Computed values

Within r2SCAN, Sc2HfC2O in P-3m1 is found to have a net magnetic moment of 0.00 μB/atom.

Within PBEsol, ScZr2N3 in P-3m1 is found to have a bulk modulus of 250 GPa.

Within HSE06 with independent particles, CsSi8H in P2/m (wavelength: 193) is found to have an absorption coefficient at 193 nm on HSE06's bands of 168.56 per μm and an electronic permittivity by independent particles on HSE06's bands of 9.37.

Within r2SCAN, a TiSnF6(010) slab in Cc is found to have an ionization energy of 8.46 eV.

La2Ni2In in P4/mbm was studied in r2SCAN, where its shear modulus equals 27 GPa and its Young's modulus equals 71 GPa.

Li3BO in P-3m1 was studied in r2SCAN, where its volume equals 9.1 Å³/atom.

Within Boltzmann equation in r2SCAN, YAl(BO3)2 in R-3 (temperature: 300, grain: 20) is found to have a mean lattice thermal conductivity at 300 K by the Boltzmann equation in r2SCAN of 11.63 W/(m K), a lattice thermal conductivity in its worst direction at 300 K by the Boltzmann equation in r2SCAN of 9.82 W/(m K), a ratio of the best direction's lattice thermal conductivity to the worst's at 300 K by the Boltzmann equation in r2SCAN of 1.28, a mean width of the phonons, as a share of their frequency, at 300 K by the Boltzmann equation in r2SCAN of 1.33 %, a share of the lattice thermal conductivity that is tunnelling between modes at 300 K by the Boltzmann equation in r2SCAN of 3.21 % and a mean lattice thermal conductivity in r2SCAN at 300 K in grains of 20 nm of 4.8 W/(m K).

ZnO was studied in r2SCAN, where its formation energy equals -1.63 eV/atom. Measurements on ZnO (P63mc) find a formation enthalpy of -83.17 kcal/mol (powder, 298 K, inactive, BET 0.5 m2/g).

Within r2SCAN, LiAl2VN4 in Cmmm is found to have a computed band gap of 0.09 eV.

Li2Ir in P6/mmm was studied in PBEsol, where its shear modulus equals 41 GPa and its Young's modulus equals 106 GPa.

SrSc2Se4 in P2/m was studied in r2SCAN+rVV10, where its lattice thermal conductivity along a at 300 K by the Boltzmann equation in r2SCAN equals 4.42 W/(m K), its lattice thermal conductivity along b at 300 K by the Boltzmann equation in r2SCAN equals 5.65 W/(m K), its lattice thermal conductivity along c at 300 K by the Boltzmann equation in r2SCAN equals 3.12 W/(m K), its free path beyond which half of the heat is carried at 300 K by the Boltzmann equation in r2SCAN equals 21.0 nm, its mean lattice thermal conductivity with one isotope of each element at 300 K by the Boltzmann equation in r2SCAN equals 4.36 W/(m K) and its share of the heat-carrying phonons' scattering that is by four-phonon collisions at 300 K by the Boltzmann equation in r2SCAN equals 5.0 %.

Within r2SCAN+U, ZnFeGaO4 in Imma is found to have a net magnetic moment of 0.00 μB/atom.